First-principles data

Within LAK on r2SCAN geometries, an In atom (with a share of the trapped electrons; neighbours O at 2.12, 2.15 and 2.19 Å; nearest metal Zn at 2.63 Å; 3.6 Å from the defect) at interstitial H (charge -1; as a hydroxyl; nearest metals Ga at 2.2 Å, Zn at 2.4 Å, Ga at 2.4 Å, In at 2.9 Å and Ga at 3.0 Å) in a-InGaZnO₄ (remark: such values missed their lab check, which had only other elements; a learned potential made the glass; metals trap two of the electrons, and in HSE06 such forms are almost never as stable as charge +1; includes a lasting rearrangement of the glass) is found to have a ¹¹⁵In nuclear quadrupole coupling constant (C_Q) of -254 MHz and a η (EFG) of 0.24.